Calculated properties

With HSEsol+SOC, we obtain for PtPd₂Si₂ in P4/mbm, tetragonal a density of states within about 0.2 eV of the Fermi level of 0.124 states/eV per atom. Calculations on LaPtGe in I4₁md, tetragonal with HSE06 yield a density of states within about 0.2 eV of the Fermi level of 0.457 states/eV per atom. Calculations on Mg₄Au₂In in R-3m, rhombohedral with r2SCAN yield a density of states within about 0.2 eV of the Fermi level of 0.326 states/eV per atom. Calculations on Au₂InSn in Pm, monoclinic with PBEsol yield a density of states within about 0.2 eV of the Fermi level of 0.336 states/eV per atom, a mean Fermi velocity of 10.21 10⁵ m/s, a shear modulus (Hill average) of 17.32 GPa, a Young's modulus (Hill average) of 48.64 GPa, a Drude plasma energy (mean over directions) of 7.401 eV and a resistivity times mean free path, ρλ (mean over directions) of 10.70 10⁻¹⁶ Ω m². With TM, we obtain for Mg2ScPd3 in P4/mmm (+3% uniaxial strain along [110]) a density of states within about 0.2 eV of the Fermi level of 0.427 states/eV per atom. In the lab, unstrained MnAl (τ, P4/mmm) shows an ordered moment of 1.94 μB (for Mn). With r2SCAN+SOC, we obtain for L10 manganese aluminum (-0.8% biaxial strain in the (110) plane) a density of states within about 0.2 eV of the Fermi level of 0.506 states/eV per atom, a largest spin moment on one atom of 2.810 μB and a largest orbital moment on one atom, in size of 0.013 μB. Calculations on TaSnPtS₆ in Cm, monoclinic with r2SCAN yield a density of states within about 0.2 eV of the Fermi level of 0.405 states/eV per atom. Calculations on TiO3 in P63/mmc with LDA yield a density of states within about 0.2 eV of the Fermi level of 0.304 states/eV per atom. Calculations on Zr₃Te₂ in I4/mmm, tetragonal with HSEsol yield a density of states within about 0.2 eV of the Fermi level of 0.318 states/eV per atom. Calculations on Hf₃Zr in Pmm2, orthorhombic with LDA yield a density of states within about 0.2 eV of the Fermi level of 0.926 states/eV per atom and a mean Fermi velocity of 3.097 10⁵ m/s. Calculations on AlAuOSe in Cmme, orthorhombic with rMS-RPBEl yield a density of states within about 0.2 eV of the Fermi level of 0.140 states/eV per atom. With PBEsol, we obtain for MgZrZnSn in Pmmm, orthorhombic a density of states within about 0.2 eV of the Fermi level of 0.357 states/eV per atom, a mean Fermi velocity of 6.363 10⁵ m/s, a shear modulus (Hill average) of 56.90 GPa, a Young's modulus (Hill average) of 140.2 GPa, a Drude plasma energy (mean over directions) of 4.945 eV and a resistivity times mean free path, ρλ (mean over directions) of 15.99 10⁻¹⁶ Ω m².